Computed values

When Ru$_7$ScZr in #8 is calculated with PBEsol, the formation energy from the elements is -0.07 eV atom⁻¹.

In experiments on AlSb (zincblende, F-43m), the formation enthalpy is -50.2 kJ/mol (300 K). We ran RPA@r2SCAN on AlSb in Cmcm (remark: doubtful: it includes the strain energy of another functional's geometry) and found that its formation energy from the elements is -0.06 eV atom⁻¹.

When C16H16N2Se4 in P-1 is calculated with r2SCAN+D3(BJ), the formation energy from the elements is 0.03 eV atom⁻¹.

When YFeSi in Pnma is calculated with PET-OMat-S (machine-learned potential), the formation energy from the elements is -0.58 eV atom⁻¹.

When LiPtZr$_3$Hf$_3$ in #146 is calculated with PET-OMat-S (machine-learned potential), the formation energy from the elements is -0.12 eV atom⁻¹.

We ran LDA on FePt3Mg2 in P4/mmm (remark: doubtful: it includes the strain energy of another functional's geometry) and found that its formation energy from the elements is -0.51 eV atom⁻¹.

Measurements on SnCdAs2 (I-42d) find a formation enthalpy of -60.7 kJ/mol. We ran PET-MAD-S 1.6 (machine-learned potential) on SnCdAs$_2$ in #8 and found that its formation energy from the elements is -0.14 eV atom⁻¹.

We ran SevenNet-0 (machine-learned potential) on AuLiTi in #107 (remark: not the ground state) and found that its formation energy from the elements is -0.26 eV atom⁻¹.